Calculated properties

SnTaS3 [Pnma] was studied in r2SCAN meta-GGA, where its spin polarisation of the current, negative for the minority spin equals 0.00 %, its lowest plasma frequency of any direction equals 0.81 eV, its highest plasma frequency of any direction equals 3.54 eV, its resistivity times mean free path equals 37.3 10⁻¹⁶ Ω m², its resistivity times mean free path, along the best axis equals 15.0 10⁻¹⁶ Ω m² and its resistivity times mean free path, along the worst axis equals 190.3 10⁻¹⁶ Ω m². Within HSE06 hybrid DFT, orthorhombic CsInWO4BrCl [Cmce, orthorhombic] is found to have a calculated least direct gap of 4.83 eV, a calculated band gap with spin-orbit coupling of 4.72 eV, a density of 4.64 g/cm³ and an energy above competing phases of 5 meV/atom. Within r²SCAN+U, with HSE06's ε∞, trigonal Ni3Pt3Rh4Ir2O18 [P3, trigonal] is found to have a static dielectric constant of 11.1. Within r²SCAN+rVV10, tetragonal MgAgAu14 [P4/mmm, tetragonal] is found to have a width of the hyperbolic range of photon energy of 0.00 eV, a chroma C* of 29, a lightness L* of 86, a redness a* of 13, a yellowness b* of 26 and a least plasma energy over polarisations of 7.40 eV. a (110)-oriented cubic NiCu3Be4 surface [Im-3m, cubic] (spin polarisation off) was studied in r2SCAN meta-GGA, where its surface energy equals 2.02 J/m². monoclinic SrMgZnN2 [C2/m, monoclinic] was studied in r²SCAN with the gap of HSE06, with independent particles, where its film's extinction coefficient k at 193 nm equals 1.51 and its film's refractive index n at 193 nm equals 1.85. Within r²SCAN+rVV10, orthorhombic TlRuI3 [Pnma, orthorhombic] is found to have a magnetic moment of 0.00 μB per atom. When InSe (R3m) is measured, the band gap is 1.32 eV (rhombohedral, indirect). rhombohedral indium monoselenide [R3m, rhombohedral] was studied in HSE06+D3, where its calculated band gap equals 1.13 eV.